Computed values

The reaction O-H* + Hf(OiPr)4 → O-Hf(OiPr)3* + iPrOH (Hf(OiPr)4 = tetraisopropoxohafnium) at a full inhibitor layer of (dimethylamino)trimethylsilane (bound by SiMe3(NMe2) + H* → SiC3H9* + C2H7N; 2.5 per nm²) on amorphous HfO2 with 6.7 OH per nm² (1.19 nm² cell, gas at 10 Pa) was studied in transition-state theory on optB88-vdW//r2SCAN+rVV10 (remark: not checked against measurements; a surface atom is drawn up, over an unknown barrier; crowded by its periodic images; from a constrained structure, not a true saddle; one patch of a glass that a learned potential made; the top may be a constrained point on the way into the layer; with estimated vibrations), where its log k (base 10, k in s⁻¹) for the surface reaction from the adsorbed state at 250 °C equals 0.6.
Within transition-state theory on optB88-vdW//r2SCAN+rVV10, the reaction Ru(acac)2(CO)2 → C12H13O6Ru* + H* (by C-H scission, with the H going to the surface's N; Ru(acac)2(CO)2 = bis(acetylacetonato)dicarbonylruthenium) at a full inhibitor layer of aniline (bound by aniline → C6H6N* + ½ H2; 4.5 per nm²), less one molecule per cell, on clean (100) surface of TiN (1.78 nm² cell, gas at 10 Pa) (remark: not checked against measurements; an unconfirmed saddle; with estimated vibrations) is found to have a log k (base 10, k in s⁻¹) for the surface reaction from the adsorbed state at 250 °C of -7.8.
Within transition-state theory on ωB97M-V//r2SCAN+rVV10, the reaction O-[C3H9Si]* + AlH3(NMe3) → O-AlH2(NMe3)* + [C3H9Si]H (AlH3(NMe3) = trihydrido(trimethylamine)aluminium) at a full inhibitor layer of (dimethylamino)trimethylsilane (bound by SiMe3(NMe2) + H* → SiC3H9* + C2H7N; 2.8 per nm²), less one molecule per cell, on amorphous SiO2 with 4.1 OH/nm² (1.45 nm² cell, gas at 10 Pa) (remark: not checked against measurements; from a constrained structure, not a true saddle; one patch of a glass that a learned potential made; the slab has a lower form; with estimated vibrations) is found to have a log k (base 10, k in s⁻¹) for the surface reaction from the adsorbed state at 250 °C of 2.0.
Within transition-state theory on r2SCAN+rVV10, the reaction HfCp(OMe)3 → Hf(C5H5)(OMe)2* + OMe* (HfCp(OMe)3 = (cyclopentadienyl)trimethoxohafnium) at a full inhibitor layer of acetic acid (bound by AcOH → C2H3O2* + ½ H2; 7.4 per nm²), less one molecule per cell, on clean W(110) (1.48 nm² cell, gas at 10 Pa) (remark: not checked against measurements; from a constrained structure, not a true saddle; the inhibitors move aside, over an unknown barrier; with estimated vibrations) is found to have a log k (base 10, k in s⁻¹) for the surface reaction from the adsorbed state at 250 °C of -25.3.
The reaction Hf(OiPr)4 → C12H27HfO4* + H* (by C-H scission; Hf(OiPr)4 = tetraisopropoxohafnium) at a full inhibitor layer of butanethiol (bound by BuSH → C4H9S* + ½ H2; 6.1 per nm²), less one molecule per cell, on clean Cu(111) (1.48 nm² cell, gas at 10 Pa) was studied in transition-state theory on optB88-vdW//r2SCAN+rVV10 (remark: not checked against measurements; an unconfirmed saddle; with estimated vibrations), where its log k (base 10, k in s⁻¹) for the surface reaction from the adsorbed state at 250 °C equals -3.3 and its log10 γ (γ = reaction probability per collision) at 250 °C equals -12.1.